HSE predicts that Sc4P3Se (Pm-3m) has a highest zone-centre vibration of the computed cell of 318.3 cm⁻¹, a Poisson's ratio (Hill average) of 0.217, a longitudinal speed of sound in a polycrystal of 7.196 km/s, a transverse speed of sound in a polycrystal of 4.325 km/s and an elastic Debye temperature of 534.5 K. LDA predicts that tetragonal Pd₂Au₂Al (#139) has a formation energy of -0.51 eV/atom. GGA-PBEsol predicts that the neutral point defect V_Ce in hexagonal CeCo₃B₂ (#191) (supercell size: 36 atoms) has a density of states within about 0.4 eV of the Fermi level of 0.762 states/eV per atom. GGA-PBEsol gives tetragonal Pt₅NiCu₄(110) (#123) (7.7-Å-thick slab) a mean distance to the nearest neighbour of 2.578 Å, a distance between the film's outermost nuclei of 5.726 Å and a shortest distance between two atoms of 2.526 Å.